Computed values

With DFT (LDA), we obtain for the Ba_{K} defect in cubic KCl (potassium chloride) [#221] (1 in 16) a substitution energy of 1.1 eV.